DFT results

WTi2VC4 [R3m] by r2SCAN+SOC → DOS within ~0.2 eV of E$_F$ 0.410 states/eV per atom
Hg4Se3Te [R-3m] by r2SCAN+rVV10 (remark: doubtful) → DOS within ~0.2 eV of E$_F$ 0.433 states/eV per atom
tetragonal TiCu$_3$Al$_4$ [P4/mmm] by HSE06 hybrid DFT → DOS within ~0.2 eV of E$_F$ 0.331 states/eV per atom
Zr2FeGe [P21/m] by AM05 → DOS within ~0.2 eV of E$_F$ 0.709 states/eV per atom
tetragonal Zr$_2$MoAg [P4/mmm] by HISS → DOS within ~0.2 eV of E$_F$ 0.624 states/eV per atom, average Fermi velocity 4.708 10⁵ m/s
orthorhombic TiAuAl [Immm] by HSE06 hybrid DFT → DOS within ~0.2 eV of E$_F$ 0.625 states/eV per atom
orthorhombic SrAu$_2$GaSn [Imm2] by DFT (PBEsol) → DOS within ~0.2 eV of E$_F$ 0.450 states/eV per atom
rhombohedral FeSnF$_6$ [R$\bar{3}$] by DFT (PBEsol) → DOS within ~0.2 eV of E$_F$ 0.607 states/eV per atom, spin polarization near E$_F$ -94.92 %, largest local spin magnetic moment μ$_{spin}$ 3.597 μ_B
trigonal Zn$_2$Si [P$\bar{3}$m1] by HSE06 hybrid DFT (remark: doubtful: the k-mesh, or the interpolation on it, may be too coarse) → DOS within ~0.2 eV of E$_F$ 0.225 states/eV per atom, average Fermi velocity 14.33 10⁵ m/s
2H-tantalum disulphide [P6$_3$/mmc], +1.5% axial strain in the [11$\bar{2}$0] direction by HSE06+D3(BJ) → DOS within ~0.2 eV of E$_F$ 0.603 states/eV per atom, energy difference ΔE with respect to the unstrained lattice 2.336 meV/atom, uniaxial stress (+ tensile, − compressive) 2.849 GPa
Mg6ZnGa [Pm-3] by DFT-LDA → DOS within ~0.2 eV of E$_F$ 0.303 states/eV per atom
cubic MgRh$_2$In [Fm$\bar{3}$m] by TM → DOS within ~0.2 eV of E$_F$ 0.334 states/eV per atom, average Fermi velocity 6.902 10⁵ m/s